[detailed balance with unit sticking on r2SCAN+rVV10//rev-vdW-DF2] AlH3 adsorbed on Al/Ir-terminated IrAl(110) (remark: the same calculation in rev-vdW-DF2 missed its lab check on binding energies; a bond is so stretched that an adsorbate may be little more than its pieces): log10 of the desorption rate constant in s⁻¹ (200 °C) = -29.0, log10 of the desorption rate constant in s⁻¹ (300 °C) = -21.2, log10 of the desorption rate constant in s⁻¹ (400 °C) = -15.7